Benchmark for MnPtGa (F-43m)

### Net moment
| source | value | notes |
|---|---|---|
| lab | 1.06 μB | saturation moment per atom, C1_b half-Heusler |
| r2SCAN meta-GGA | 0 μB/atom | calculated |